DFT results

Crystal	Symmetry	Case	Functional	Result
InPdTiZr(110)	P4mm	10.6 Å thick film	GGA-PBEsol	D(E) averaged from about 0.2 eV below to about 0.2 eV above E<sub>F</sub> 0.961 states/eV per atom
MgTi2Mo	P4/mmm	(110) surface, 9.1 Å film	optPBE-vdW	D(E) averaged from about 0.2 eV below to about 0.2 eV above E<sub>F</sub> 1.278 states/eV per atom
SnAg<sub>2</sub>Se<sub>3</sub>	Imm2	-	r²SCAN	D(E) averaged from about 0.2 eV below to about 0.2 eV above E<sub>F</sub> 0.064 states/eV per atom
SrRhGe3	I4mm	-	r2SCAN+SOC	D(E) averaged from about 0.2 eV below to about 0.2 eV above E<sub>F</sub> 0.343 states/eV per atom
GaAg<sub>2</sub>PdF<sub>6</sub>(110)	P-1	6.5 Å thick film	GGA-PBEsol	D(E) averaged from about 0.2 eV below to about 0.2 eV above E<sub>F</sub> 0.421 states/eV per atom
AlZn<sub>2</sub>Ti<sub>5</sub>(100)	I4/mmm	7.9 Å thick film	GGA-PBEsol	D(E) averaged from about 0.2 eV below to about 0.2 eV above E<sub>F</sub> 1.129 states/eV per atom
Ni<sub>6</sub>Fe(10-11)	R-3	8.2 Å thick film	GGA-PBEsol	D(E) averaged from about 0.2 eV below to about 0.2 eV above E<sub>F</sub> 1.261 states/eV per atom; DOS spin polarization near E<sub>F</sub> -74.28 %; maximum local spin moment 2.800 μB
ZnAuHf<sub>4</sub>C<sub>2</sub>(11-20)	P-6m2	6.5 Å thick film	GGA-PBEsol	D(E) averaged from about 0.2 eV below to about 0.2 eV above E<sub>F</sub> 0.639 states/eV per atom